DFT results

1. Pb2HfSnO6 (I4mm), on the lattice of Pb2HfTiO6: PBEsol ⟨dNN⟩ 2.112 Å, average distance from the Sn site to its 6 nearest neighbors 2.020 Å
2. monoclinic ordered Mg₀.₆Zn₀.₄O (C2/m, No. 12): PBE lattice constant a 10.05 Å, b 3.031 Å, cell parameter along the c axis 7.416 Å, theoretical density 4.791 g/cm3, ⟨dNN⟩ 2.129 Å, conventional-cell β 119.5 deg
3. cubic Os₂FeSn (Fm3̄m, No. 225): PET-OMat-S (machine-learned potential) cell volume per atom 15.3 Å³ per atom
4. cubic tetranickel nitride: vdW-DF-C09 E_f -0.04 eV atom⁻¹